Computed values

monoclinic CuAg$_9$ (C2/m, No. 12) by EAM (force field) → lowest zone-center optical phonon frequency (negative if imaginary) 63.70 cm⁻¹